Computed values

At the PET-MAD-S 1.6 (machine-learned potential) level, CTiV (No. 164) (superlattice with a 4 + 4 repeat) shows an E_f of -0.67 eV/atom.
According to PET-MAD-S 1.6 (machine-learned potential), HfNbW2C4 (No. 65) has an E_f of -0.34 eV/atom.